Computed values

* amorphous InGaZnO₄ with a low mass density of 5.24 g cm⁻³, O atom (bonded to 1 In and 2 Ga; 1.81 Å from the defect) at interstitial H (charge -1; as a hydroxyl; nearest metals Ga at 2.3 Å, Zn at 2.6 Å, Ga at 2.7 Å, Ga at 3.0 Å and In at 3.6 Å): HSE06 on r2SCAN geometries (remark: such values missed their lab check; a learned potential made the glass; metals trap two of the electrons, and in HSE06 such forms are almost never as stable as charge +1; the sign means little, as η is near 1) nuclear quadrupole coupling constant C_Q of ¹⁷O 4.28 MHz